La5Ag3(104) surface (P4/mmm) was studied in DFT-r2SCAN, where its work function equals 3.01 eV.
Within DFT-r2SCAN, CuAu-type NiPt(201) surface is found to have a work function of 4.76 eV.
The (112) surface of Ti2NbZn (I4/mmm) was studied in DFT-r2SCAN, where its work function equals 4.36 eV.
Mn2B3(151) surface (Cmcm) was studied in DFT-r2SCAN, where its work function equals 4.55 eV.
Sr2AuIn5(110) surface (Cmcm) was studied in DFT-r2SCAN, where its work function equals 3.18 eV.
FeIr4(121) surface (I4/m) was studied in DFT-r2SCAN, where its work function equals 5.31 eV.
Within DFT-r2SCAN, LaNiGe3(511) surface (Cmmm) (no spin) is found to have a work function of 3.95 eV.
Within DFT-r2SCAN, FeCo3(111) surface (Pm-3m) is found to have a work function of 5.15 eV.
Within DFT-r2SCAN, Sc5O7(-112) surface (P-1) is found to have a work function of 1.58 eV.
The (10-17) surface of pilsenite (Bi4Te3) (R-3m) was studied in r2SCAN+rVV10, where its work function equals 4.17 eV.
Sc4PdZn3(104) surface (P4/mmm) was studied in DFT-r2SCAN, where its work function equals 3.83 eV.
CaCu2Zn9(210) surface (I41/amd) was studied in DFT-r2SCAN, where its work function equals 4.03 eV.
Within DFT-r2SCAN, GdGaSn2(111) surface (P4/mmm) is found to have a work function of 3.83 eV.
Within DFT-r2SCAN, HfCoSi(101) surface (Pnma) is found to have a work function of 3.62 eV.
Within DFT-r2SCAN, the (10-10) surface of Cu2ZrSn (P63/mmc) is found to have a work function of 4.89 eV.
Within DFT-r2SCAN, Y2Hf2N3(01-15) surface (R-3m) is found to have a work function of 2.71 eV.
Sc6Ni2Rh(310) surface (Immm) (no spin) was studied in DFT-r2SCAN, where its work function equals 3.43 eV.
The (100) surface of Nb5Cu4Si4 (I4/m) was studied in DFT-r2SCAN, where its work function equals 4.44 eV.
Within DFT-r2SCAN, the (112) surface of Fe7Ga (I4/mmm) is found to have a work function of 4.14 eV.
Nb4V2Si5(001) surface (Ibam) was studied in DFT-r2SCAN, where its work function equals 3.85 eV.
LiLaNi(010) surface (Pnma) (no spin) was studied in DFT-r2SCAN, where its work function equals 2.72 eV.
Zr2FeCo3(01-15) surface (R-3m) was studied in DFT-r2SCAN, where its work function equals 3.98 eV.
ZnTi6N4(130) surface (Cmcm) was studied in DFT-r2SCAN, where its work function equals 3.50 eV.
CrFe3(221) surface (Pm-3m) was studied in DFT-r2SCAN, where its work function equals 4.47 eV.